{"formula": "Pd2OCl2", "sg": "I41/amd", "case": "neutral V_Pd center, 30-atom supercell", "xc": "mTASK", "net spin magnetic moment per cell [Bohr magnetons]": 2.007, "largest atomic spin magnetic moment [Bohr magnetons]": 0.354}
{"formula": "Ba3Al5", "sg": "P63/mmc", "case": "In substituting for Al (3-fold site), 1 in 20", "xc": "rVV10", "D(E) averaged from about 0.4 eV below to about 0.4 eV above E_F [states/eV per atom]": 0.507}
{"formula": "intermetallic Sc3RuCo2Ga3", "sg": "P31m", "case": "neutral Ga_Co center, vs. pure elements, 27 atoms/cell", "xc": "r2SCAN+rVV10", "remark": "doubtful: it includes the strain energy of another functional's geometry", "formation enthalpy [eV]": -1.0}
{"formula": "CaAu4Al8Si", "sg": "P4mm", "xc": "DFT-PBEsol", "D(E) averaged from about 0.4 eV below to about 0.4 eV above E_F [states/eV per atom]": 0.278}